Computed values

DD-RSH-CAM run on ordered Ge0.25Si0.75O2 (space group P3_221), Al-on-Ge substitution (AlGe) (remark: further charges may be stable) finished: charge-state transition level (0/-) referenced to the VBM = 3.49 eV, charge-state transition level (0/-) under the CBM = 6.48 eV
r2SCAN with HSE06 band edges run on SrCaO2 (space group I41/amd), Cl on O's site (remark: further charges may be stable) finished: charge-state transition level (+/0) referenced to the VBM = 5.00 eV, charge-state transition level (+/0) under the CBM = 0.02 eV